{"compound": "intermediate of the gas-phase ligand exchange VCl₄ + Al(N(CH₃)₂)3 → V(N(CH₃)₂)Cl₃ + Al(N(CH₃)₂)2Cl", "system": "doublet, with both the old and the new bonds, off the path", "method": "ωB97M-V//ωB97X-D3(BJ)", "remark": "not checked against measurements", "298 K enthalpy referenced to the isolated reactants [kJ mol⁻¹]": -140.1}
{"compound": "clean AlN(101̄0) slab", "system": "surface Al atom (bonded to 3 N, and to N of the adsorbate; 0.1 Å above the adsorbate-free surface's top heavy atom; one of 2 alike) beside intact adsorbed Hf(NMe2)4, surface coverage 0.59 nm⁻²", "method": "HSE06 ΔSCF on r2SCAN+rVV10 geometries", "remark": "its lab check passed, but had no case like this; partly dissociated, with a bond stretched by over 18%", "XPS chemical shift of Al 2p3/2 from the substrate component [eV]": -0.12}
{"compound": "initially bare InP(110), after adsorbing 12.2 O per nm²", "system": "1.47 nm² cell", "method": "HSE06//r2SCAN+rVV10", "remark": "a rebuilt layer, which a real surface needn't reach; r2SCAN+rVV10 missed its lab check on level shifts", "VBM of the upper half of the slab vs. vacuum [eV]": -6.20, "E_CBM − E_vac for the slab's top half [eV]": -4.20}
{"compound": "F-covered Pt(111) (3.7 F atoms per nm² on the terrace)", "system": "etch step *PtF5 + *F → PtF6(g) (the Pt is an adatom, and takes F from the terrace), cell area 1.07 nm²", "method": "RPBE//r2SCAN+rVV10", "remark": "not checked against measurements; its electronic state is in doubt; the open-shell product is less sure", "reaction energy including product desorption [eV]": 0.92, "E_des (from the most stable adsorbed form found) [eV]": 1.40}
{"compound": "tetragonal rutile SnO₂", "system": "yttrium substitutional on tin, charge +1, spin 1, about C2v symmetry, nucleus: Sn with 6 O at 1.99 to 2.16 Å, 2.16 Å from the atom with the most spin, mean of 2 alike", "method": "DD-PBE0 on HSE06 geometries", "Voronoi atomic spin population ρ [electrons]": -0.007}
{"compound": "amorphous oxide of Ga and Zn in the atomic ratio 1:1", "system": "O atom (bonded to 1 Ga and 2 Zn; 2.41 Å from the defect) at an O vacancy with one H 2.4 Å away (charge -1; as H on metal; the missing O was bonded to 1 Ga and 2 Zn; the metals nearest to the vacant site are Ga at 1.4 Å, Zn at 1.6 Å, Zn at 1.7 Å, Ga at 3.3 Å and Ga at 3.4 Å)", "method": "HSE06 on r2SCAN geometries", "remark": "such values missed their lab check; a learned potential made the glass; metals trap two of the electrons", "NQCC C_Q for ¹⁷O [MHz]": 4.53}
{"compound": "monoclinic HfO₂", "space_group": "P2₁/c, No. 14", "system": "lanthanum substitutional on hafnium paired with interstitial lithium, charge state 0", "method": "r2SCAN", "net Bader charge of one oxygen atom located 2.9 Å from the centre of the defect [e]": -1.34, "net Bader charge of one oxygen atom located 3.1 Å from the centre of the defect [e]": -1.35, "avg. Bader charge (2 O sites, 3.3 Å from defect center) [e]": -1.33, "net Bader charge of one oxygen atom located 3.5 Å from the centre of the defect [e]": -1.39, "net Bader charge of one oxygen atom located 3.6 Å from the centre of the defect [e]": -1.29, "net Bader charge of one oxygen atom located 3.8 Å from the centre of the defect [e]": -1.35}
{"compound": "4H-SiC", "space_group": "P63mc", "system": "Sc on Si's site next to Ti on Si's site, 4H polytype, charge 0, spin 1/2, on the quasi-cubic site of Si and the quasi-cubic site of Si, about C1 symmetry, nucleus: C with 3 Si at 1.86 to 1.88 Å and 1 Sc at 2.17 Å, with the most spin", "method": "PBEsol on HSE06 geometries", "¹³C Fermi contact term a [MHz]": 32.5, "¹³C anisotropic hyperfine parameter b (A∥ = a + 2b) [MHz]": 31.6, "Voronoi atomic spin population ρ [electrons]": 0.337}